First-principles data

* Cu₂PdSc₂, (110)-oriented film, approximately 12 Å thick, indexed in the unit cell of the ordered structure: r2SCAN E_vac − E_F 3.79 eV
* SnRhY₂ (P2₁/m), (1 0 0) facet, film 11.6 angstroms in thickness: vdW-DF3-opt1 DOS near E_F (about ±0.2 eV) 0.767 states/eV per atom
* Al₃ZnSc₂ (P6₃/mmc), (101̄0) facet, film 4.6 angstroms in thickness: PBEsol surface energy σ 1.46 J m⁻²
* keatite (SiO₂), Si-site Al (site 1 of 2), sublattice concentration 1/12: PBEsol+D3(BJ) (remark: doubtful: it includes the strain energy of another functional's geometry) ΔE_sub 2.44 eV
* SrRhSn (P4/nmm), neutral Sn vacancy, 24-atom cell, from the pure elements: r2SCAN E_f 2.81 eV
* Ba2CoAgN (P4/mmm): BEEF-vdW DOS near E_F (about ±0.4 eV) 0.517 states/eV per atom
* Mg3HfNi4 (P4/mmm), (110) surface, 8.7 Å film: r2SCAN surface energy σ 1.44 J m⁻²
* Sn₂PbCs₂Te₄ (C2/m): r2SCAN E_form -0.72 eV atom⁻¹